Computed values

According to r2SCAN+rVV10 with HSE06 band edges, O on Sb's site in InAlSb2 (I-42d) (in the growth that favours it most) (remark: further charges may be stable) has a defect formation energy of the +1 charge state for EF at the valence band edge of 2.63 eV, a defect formation energy of the 0 charge state for EF at the valence band edge of 3.24 eV and a defect formation energy of the -1 charge state for EF at the valence band edge of 3.41 eV. At the r2SCAN+rVV10 with HSE06 band edges level, Sn on Cd's site in Ag2CdSnS4 (Pc) (in the growth that favours it most) (remark: further charges may be stable) shows a defect formation energy of the +2 charge state for EF at the valence band edge of -0.58 eV, a defect formation energy of the +1 charge state for EF at the valence band edge of 0.21 eV and a defect formation energy of the 0 charge state for EF at the valence band edge of 0.97 eV.